diamond cubic Si in Fd-3m, F–Zn defect pair (F_{i}–Zn_{Si}), charge +1, spin 1, about Cs symmetry, nucleus: Si with 4 Si at 2.34 to 2.36 Å, 3.68 Å from the atom with the most spin
functional: PBEsol on HSE06 geometries
remark: the ground state is unsure; not fully relaxed; sensitive to the k-mesh; the isotropic part lacks core polarization
A_iso(²⁹Si): -6.07 MHz
axial spin-dipolar term b of the ²⁹Si A-tensor (A∥ = a_iso + 2b): -2.22 MHz